| Compound | System | Functional | Remark | Integrated s spin density within the atom's PAW sphere [electrons] | p contribution to the atom's net spin in its projector augmented-wave (PAW) sphere [electrons] |
|---|---|---|---|---|---|
| amorphous InGaZnO4 of low density (5.53 g/cm³) | O atom (neighbours Ga at 1.83 Å (which has 4 O), Zn at 2.05 Å (4 O), In at 2.31 Å (4 O), In at 2.60 Å (6 O); 3.31 Å from the defect) at an O vacancy holding one H (charge 0; as H on metal; the missing O was bonded to 2 In and 1 Ga; nearest metals In at 1.7 Å, In at 2.1 Å, Ga at 2.9 Å, Zn at 3.0 Å and Ga at 3.1 Å) | HSE06 on r²SCAN geometries | a learned potential made the glass; it may ionize in a larger cell; this form is never the stable one in HSE06 | 0.006 | 0.040 |